formula; symmetry; method; remark; result
RbHg2InS4; I222; r2SCAN+rVV10; -; "theoretical direct band gap 2.16 eV; theoretical electronic band gap E_g with SOC included 1.99 eV"
monoclinic CaCsPSe4; P21/m; hybrid DFT (HSE06); -; "theoretical direct band gap 2.68 eV; theoretical electronic band gap E_g with SOC included 2.56 eV"
Cs3VS4; Pnma; hybrid DFT (HSE06); -; "theoretical direct band gap 2.88 eV; theoretical electronic band gap E_g with SOC included 2.87 eV"
monoclinic C10H12BrNO3S; P21; hybrid DFT (HSE06); -; "theoretical direct band gap 4.65 eV; theoretical electronic band gap E_g with SOC included 4.60 eV"
orthorhombic (NH4)2FeF5·H2O; Pbcn; hybrid DFT (HSE06); -; theoretical direct band gap 5.14 eV
monoclinic TiMn3MgO8; C2/m; hybrid DFT (HSE06); -; theoretical direct band gap 2.41 eV
quadruple perovskite Fe4Cu3SmO12; -; hybrid DFT (HSE06); 4f levels left out; theoretical direct band gap 2.09 eV
monoclinic SnPuNa2Cl8; P2/m; hybrid DFT (HSE06); -; theoretical direct band gap 0.17 eV